DFT results

Compound, Space group, Case, Theory, Result
ThVB4, Cmmm, -, DFT-r2SCAN, net magnetization 0.00 μB per atom
La3CuTiS7, "P6_3, no. 173", -, DFT-HSE06, computed direct band gap 2.64 eV
Ba2BiInO6, "C2/m, no. 12", -, DFT-r2SCAN, net magnetization 0.00 μB per atom
four-coordinate vacancy next to Sn in Y2O3 (Δμ(O) = −2 eV), -, -, "r2SCAN (Freysoldt)", thermal depth of the first trapped electron 2.96 eV; optical depth of the first trapped electron 4.41 eV
Sm2MgSiO6, "R-3, no. 148", -, DFT-r2SCAN, mean atomic volume 10.5 Å³ per atom
CsDy(SO4)2, P-3m1, -, DFT-r2SCAN, hole polaron level depth (ε_pol − E_VBM) 2.90 eV; self-trapping energy E_ST of a hole 1.25 eV
SmNiBi2, "P4/nmm, no. 129", -, DFT-r2SCAN, enthalpy of formation -0.55 eV atom⁻¹
La3Mg3Ni2Ag, "P-62m, no. 189", -, DFT-r2SCAN, mean atomic volume 23.4 Å³ per atom
MgCu4Sn-type LaMgNi4, -, "(100)-oriented surface, no spin", DFT-PBE, work function 3.78 eV
HgBeGeS4, "I-4, no. 82", -, DFT-r2SCAN, enthalpy of formation -0.56 eV atom⁻¹
tetragonal PbTiO3, "P4mm, no. 99", -, DFT-HSE06, computed bandgap 2.93 eV
ScCF, C2/m, -, r2SCAN+rVV10, net magnetization 0.00 μB per atom